[DFT (r2SCAN)] Heusler ScPt2Al: E_f = -1.2 eV atom⁻¹
[r²SCAN+U with independent particles and HSE06's gap, at 589 nm] triclinic Na2Ca6Mn8Si15H3O42(BO3) (space group P1, no. 1), gap: HSE06, wavelength: 589, thickness: 500: sub-direct-gap refractive index n(589 nm) = 1.72, Δn at 589 nm (for hν < direct E_g) = 0.034
[r²SCAN+rVV10] orthorhombic CsAgF4 (space group Cmc21, no. 36): magnetic moment per atom = 0.0 μB per atom
[hybrid DFT (HSE06)] orthorhombic CsPt2Sb (space group Pmmn, no. 59): calculated bandgap energy = 0.0 eV
[DFT (r2SCAN)] tetragonal FeCo2 (space group I4/mmm, no. 139): E_f = -0.1 eV atom⁻¹
[r²SCANh] BiAuO2 (space group Cmcm): calculated bandgap energy = 1.2 eV
[r²SCAN+rVV10] (0001)-oriented rhombohedral MgAl2Te4 surface (space group R-3m, no. 166): specific surface energy = 0.1 J m-2
[DFT-PBEsol] tetragonal Ti6Ni17Ge4Si3 (space group I4mm, no. 107): magnetic moment per atom = 0.0 μB per atom